crystal & case & method & remark & result \\
\hline
elementary step SiH$_{2}$CH$_{3}$* + * → CH$_{3}$* + SiH$_{2}$* on Si-terminated CoSi$_{2}$(111) & - & rev-vdW-DF2 & this method missed its lab check & transition-state energy relative to the adsorbed reactant 0.69 eV \\
the reaction COOH* → CO2* + H* on Si-terminated hexagonal MoSi2(10-11) & - & RPBE//rev-vdW-DF2 & the surface itself rearranges & transition-state energy relative to the adsorbed reactant 0.88 eV \\
the reaction MoO(PhEt)* → Mo(PhEt)* + O* on Mo(111) & PhEt: ethylbenzene & optB88-vdW//rev-vdW-DF2 & the same calculation in rev-vdW-DF2 missed its lab check & transition-state energy relative to the adsorbed reactant 0.76 eV \\
dissociation of adsorbed SiBrCl$_{3}$ into SiBrCl$_{2}$* and Cl* on Si-terminated C54 TiSi$_{2}$(111) & - & optB88-vdW//rev-vdW-DF2 & the same calculation in rev-vdW-DF2 missed its lab check & transition-state energy relative to the adsorbed reactant 0.63 eV; energy of the activated complex relative to the reactant in the gas phase 0.10 eV \\
the reaction CH3C(CH2)NC* → CH3C(CH2)N* + C* on Ni/Si-terminated NiSi(111) & - & rev-vdW-DF2 & this method missed its lab check; the surface itself rearranges; the barrier may be far too high, as the path may not begin at the reactant's lowest pose & transition-state energy relative to the adsorbed reactant 1.40 eV \\
decomposition Al(CH$_{3}$)$_{2}$F* → Al(CH$_{3}$)$_{2}$* + F* over Al-terminated γ-TiAl(110) & - & r2SCAN+rVV10//rev-vdW-DF2 & the same calculation in rev-vdW-DF2 missed its lab check; the slab's lower magnetic state isn't used; the top lies below the separated reactants or products & transition-state energy relative to the adsorbed reactant 0.62 eV; energy of the activated complex relative to the reactant in the gas phase -1.04 eV \\
reaction Ta((CH3)3CN)* → Ta(CH3C(CH2)(CH3)N)* + H* on Si-terminated TaSi2(10-12) & - & RPBE//rev-vdW-DF2 & the barrier may be too low, as DFT didn't follow the whole path & transition-state energy relative to the adsorbed reactant 1.00 eV \\
elementary step Ni(cyclo[CCHCHCHCH])(NO)(ads) → Ni(NO)(ads) + cyclo[CCHCHCHCH](ads) on the Ni(111) surface & - & RPBE//rev-vdW-DF2 & a ligand is bound by another atom than usual; close to its periodic image, so may depend on the cell's size & transition-state energy relative to the adsorbed reactant 1.17 eV \\
the reaction SiI2OC(CH3)(CHC(CH3)(O))* → acac* + SiI2* on Si-terminated NiSi2(111) & acac: acetylacetonate & optB88-vdW//rev-vdW-DF2 & the same calculation in rev-vdW-DF2 missed its lab check; a reactant or product has no intact minimum; further bonds break past the saddle & transition-state energy relative to the adsorbed reactant 1.42 eV \\
the reaction CHCHCHCHCH* → CHCHCHCHC* + H* on Ru(10-11) & - & optB88-vdW//rev-vdW-DF2 & the same calculation in rev-vdW-DF2 missed its lab check & transition-state energy relative to the adsorbed reactant 0.28 eV \\
CHNH$_{2}$* → NH$_{2}$* + CH* step on Si-terminated RhSi(011), MnP prototype, with b < a < c & - & RPBE//rev-vdW-DF2 & - & transition-state energy relative to the adsorbed reactant 0.99 eV \\
loss of one F atom from adsorbed IrF$_{3}$ to the Ir(111) surface, leaving IrF$_{2}$* and F* & - & optB88-vdW//rev-vdW-DF2 & the same calculation in rev-vdW-DF2 missed its lab check & transition-state energy relative to the adsorbed reactant 0.57 eV \\